Simulation summary

With r2SCAN, we obtain for ordered Mg0.75Zn0.25SiN2 (No. 5) an electron band mass of 0.40 m0.

With HSE06, we obtain for Br replacing Se (4-fold site) in beta-cupric selenide (1 in every 18 substituted) a N(E) within ~0.4 eV of EF of 0.290 states/eV per atom.

With PBEsol, we obtain for Hf substituting for Sc in Sc2NbSi2 (P4/mbm) (1 in 12) a substitutional energy of -0.37 eV.

With PBEsol, we obtain for a neutral vacant Sn site in IrSn4 (No. 12) (30-atom supercell, Ir-rich conditions) an E_form of 1.21 eV.

Calculations on Sn replacing In (next to 1 In and 3 S) in ordered In0.75Ga0.25Se0.25S0.75 (No. 6) (1 in every 12 substituted) with r2SCAN+rVV10 (remark: doubtful: the cells may be in different spin or electronic states, so their differences needn't come from the stated change) yield a substitutional energy of 1.35 eV.

Calculations on BeCdSnPbAs4 (No. 82) with r2SCAN yield a theoretical density of 6.020 g cm⁻³, an average nearest-neighbor distance of 2.421 Å, a lattice parameter a of 5.977 Å, a length of lattice vector c of 11.54 Å, an average distance from Sn to its 4 nearest neighbors of 2.632 Å and an average distance from Pb to its 4 nearest neighbors of 2.726 Å.

Calculations on Fe2Ni (No. 63) with PBEsol yield a N(E) within ~0.2 eV of EF of 0.897 states/eV per atom, an electron spin polarization in an energy window around EF of -14.27 % and a maximum site-projected spin moment of 2.439 μ_B.

Calculations on orthorhombic gadolinium indate with LC-ωPBE yield a calculated widest band gap in the vicinity of the Fermi level of 9.590 eV, a calculated gap between the highest occupied and lowest unoccupied levels of 9.590 eV and a maximum site-projected spin moment of 6.902 μ_B.

Calculations on a neutral S antisite on the Rh site in Rh3Bi2S2 (No. 199) (supercell size: 28 atoms, reference: pure elements) with PET-OMat-S (machine-learned potential) yield an E_form of 1.84 eV.

With HSE06+D3, we obtain for TeSe2 (No. 5) a calculated smallest valence-to-conduction band gap at the same k-point of 1.810 eV.

With mBEEF, we obtain for LaCuAlSi2 (No. 119) (remark: doubtful: it includes the strain energy of another functional's geometry) a formation energy from the elements of -0.48 eV/atom.

With r2SCAN, we obtain for YSc4 (No. 87) a lattice parameter a of 7.456 Å, a length of lattice vector c of 4.780 Å, a theoretical density of 3.359 g cm⁻³, an average nearest-neighbor distance of 3.291 Å and a minimum distance between any two atoms of 3.275 Å.